Computed values

Q: What does PBEsol give for O interstitial at the 60° 1/2⟨110⟩ dislocation in aluminum (Al) [Fm-3m] (slip vector 1/2⟨110⟩ on (111), line sense along ⟨110⟩, one defect per 8.5 Å of dislocation length)?
A: The shortest interatomic distance to O in the bulk crystal is 1.88 Å and the Löwdin atomic charge on O (bulk) is -0.74 e.

Q: What does harmonic transition-state theory on RPBE//rev-vdW-DF2 give for the reaction Ru(acac)2* → Ru(acac)* + acac* on Al/Ru-terminated RuAl(110) (acac: acetylacetonate) (remark: a much lower path may exist; DFT didn't follow the whole path)?
A: The log10 of the forward rate constant in s⁻¹ at 200 °C is -3.7, the log10 of the forward rate constant in s⁻¹ at 300 °C is -0.7, the log10 of the forward rate constant in s⁻¹ at 400 °C is 1.4 and the lg(k_rev/s⁻¹) at 300 °C, site-normalised, unit coverages is -3.7.

Task: estimate the r²SCAN result for an O atom (bonded to 1 In, 1 Ga and 2 Zn; 2.88 Å from the defect) at an O vacancy (charge +2; the missing O was bonded to 2 Ga and 1 Zn; nearest metals Ga at 1.9 Å, Zn at 2.1 Å, Ga at 2.6 Å, Ga at 3.2 Å and Zn at 3.3 Å) in amorphous InGaZnO_x (In/Ga/Zn molar ratio 1/3/2) (remark: not checked against measurements; a learned potential made the glass; without the cell's charged background, about 0.2 eV higher per unit of positive charge; with the core hole its sign may differ).
Answer: initial-state oxygen 1s core-electron binding energy minus its mean value in the film without defects 0.36 eV and initial-state oxygen 1s core-electron binding energy minus that of the same atom without the defect 0.23 eV

Q: What does rev-vdW-DF2 give for the reaction Al(CH3CH(CH2)CH3)2(Me-amd)* → Al(CH3CH(CH2)CH3)(Me-amd)* + CH3CH(CH2)CH3* on Al/Cu-terminated θ-CuAl2(101) (Me-amd: N,N'-dimethylacetamidinate) (remark: this method puts whole depositions too far uphill)?
A: The reaction energy with each species adsorbed separately is -0.27 eV.

Q: What does r2SCAN+rVV10 give for the band of the torsion of OH bonded to Si (mixed with the Hf-C stretch of CH3 bonded to Hf; one mode per cell) at the reacting site after the step O-H* + Hf(MeCp)2Me(OMe) → O-Hf(MeCp)2Me* + MeOH on OH-terminated α-cristobalite SiO2(101) with 4.9 single Si-OH groups per nm² (simulation cell of 1.6 nm²) (remark: the product may have lower forms)?
A: The assigned motion's contribution to the vibrational band is 56 %.

Task: estimate the RPBE//rev-vdW-DF2 result for the reaction Cu(CH3)* + H* → Cu* + CH4* on Al/Cu-terminated η2-CuAl(001) (axes b < c < a) (remark: this method puts whole depositions too far uphill).
Answer: reaction energy with each species adsorbed separately -0.07 eV

Task: estimate the HSE06 result for Pt on Ga's site in wurtzite GaN [P63mc] (charge +2, spin 1/2, about Cs symmetry, nucleus: N with 4 Ga at 1.92 to 1.96 Å, 4.91 Å from the atom with the most spin, mean of 2 alike).
Answer: isotropic part of the nitrogen-14 hyperfine tensor 3.48 MHz, axial part b of the ¹⁴N hyperfine interaction (A∥ = a_iso + 2b) 1.33 MHz, quadrupolar coupling constant C_Q for nitrogen-14 0.18 MHz, EFG asymmetry (V_xx − V_yy)/V_zz 0.28, net unpaired spin inside the atomic Voronoi polyhedron 0.024 electrons and s-orbital spin population in the atom's PAW sphere 0.002 electrons

Task: estimate the PBEsol on r2SCAN geometries result for vacancy-mediated migration of Fe in molybdenum disilicide (MoSi2) [I4/mmm] (substituting for Mo, as a complex with a vacant Mo site) (remark: the same calculation in r2SCAN missed its lab check; may not be converged with the cell's size; an upper bound).
Answer: activation energy of diffusion at a fixed vacancy concentration 5.99 eV

Q: What does r2SCAN ΔSCF on r2SCAN+rVV10 geometries give for a surface O atom (bonded to 3 Zr, and to Zr of the adsorbate; 1.0 Å below the adsorbate-free surface's top heavy atom) beside the adsorbed product of the step O-Zr(C5H5)(NMe2)2* → O-ZrH(C5H5)(NMe2)* + MeN=CH2 (earlier: ZrCp(NMe2)3 binds at O-H and loses NMe2 as HNMe2) on hydroxylated monoclinic ZrO2(-111), with 4.5 bridging OH per nm² (coverage 0.75 per nm²) (remark: its lab check passed, but had no case like this; the product may have lower forms)?
A: The O 1s binding energy (referenced to the vacuum level of the adsorbate-free surface, calibrated to one measured line) is 534.64 eV, the O 1s relative binding energy (substrate line set to zero) is -0.02 eV, the initial-state term of ΔE_B(O 1s) relative to the substrate line is 0.04 eV and the final-state contribution to the O 1s core-level shift relative to the substrate peak is -0.06 eV.

Q: What does G0W0@ωB97X-D3(BJ)//ωB97X-D3(BJ) give for gaseous SiHFBr2 (name: dibromofluorosilane)?
A: The BE of occupied level 1 (levels counted from the highest, degeneracies grouped) is 11.2 eV, the BE of occupied level 2 (levels counted from the highest, degeneracies grouped) is 11.6 eV, the BE of occupied level 3 (levels counted from the highest, degeneracies grouped) is 12.1 eV, the BE of occupied level 4 (levels counted from the highest, degeneracies grouped) is 13.4 eV, the BE of occupied level 5 (levels counted from the highest, degeneracies grouped) is 13.7 eV and the BE of occupied level 6 (levels counted from the highest, degeneracies grouped) is 16.3 eV.

Task: estimate the DD-RSH-CAM result for Er on Pb's site in Pb2ZrTiO6 [R3m] (on the 3a site with 9 O neighbours at a mean 2.77 Å) (remark: this method missed its lab check on levels).
Answer: no-phonon line energy for hole trapping by the defect in charge state 0 3.18 eV, relaxation energy for hole capture in charge state 0 1.08 eV, average phonon energy for hole capture in charge state 0 79 meV, classical activation energy for non-radiative capture of a hole by the defect with charge 0 1.01 eV, emission peak energy for radiative hole capture in charge state 0 2.09 eV and full width at half maximum of the emission band at 300 K for hole capture at charge 0 0.72 eV

Task: estimate the r2SCAN molecular dynamics result for one impact of a neutral 50 eV Ar atom on α-Al2O3(0001) covered by 15.3 bridging OH groups per nm² (normal-incidence trajectory, lateral offset 1.44 Å from H (0.8 Å above top) and 0.95 Å from O (at top), T = 0 K, depths from the top host atom (positive into the slab)) (remark: the total energy wasn't well conserved; one trajectory, not a mean).
Answer: ΔE_pot(t = 25.1 fs) 16.50 eV, ΔE_pot(t = 32 fs) 18.78 eV, ΔE_pot(t = 114.1 fs) 26.79 eV, ΔE_pot(t = 177.3 fs) 21.45 eV, ΔE_pot(t = 211.5 fs) 19.17 eV and ΔE_pot(t = 260.9 fs) 16.70 eV

Task: estimate the HSE06 on r2SCAN+rVV10 geometries result for zinc blende BeO (fully relaxed cell) (remark: this method missed its lab check).
Answer: computed band gap 8.7 eV

Q: What does HSE06 give for As_{Zn} in ordered ZnSe0.25S0.75 [P-43m] (chemically ordered alloy)?
A: The nearest-neighbor As-S distance (charge state +3) is 2.21 Å, the As off-site displacement, q = +3 is 0.05 Å, the nearest-neighbor As-S distance (charge state +2) is 2.36 Å, the As off-site displacement, q = +2 is 0.01 Å, the nearest-neighbor As-S distance (charge state +1) is 2.48 Å and the As off-site displacement, q = +1 is 0.13 Å.

Q: What does r²SCAN give for a Ga atom (bonded to 4 O; 2.57 Å from the defect) at interstitial H (charge -1; as a hydroxyl; nearest metals Ga at 2.6 Å, Ga at 2.6 Å, Ga at 2.8 Å, Ga at 3.4 Å and Zn at 3.4 Å) in amorphous InGaZnO_x (In/Ga/Zn molar ratio 2/3/1) (remark: not checked against measurements; a learned potential made the glass; it may ionize in a larger cell; metals trap two of the electrons, and in HSE06 such forms are almost never as stable as charge +1; without the cell's charged background, about 0.2 eV higher per unit of positive charge; with the core hole its sign may differ)?
A: The initial-state gallium 1s core-electron binding energy minus its mean value in the film without defects is 0.68 eV and the initial-state gallium 1s core-electron binding energy minus that of the same atom without the defect is 0.13 eV.

Task: estimate the scalar-relativistic MP2 result for an isolated pair of neutral Lu and Pb atoms (lowest electronic state found, relative to the separate atoms) (remark: not checked against measurements).
Answer: E_int at R = 1 Å 328.0 eV and E_int at R = 1.1 Å 210.2 eV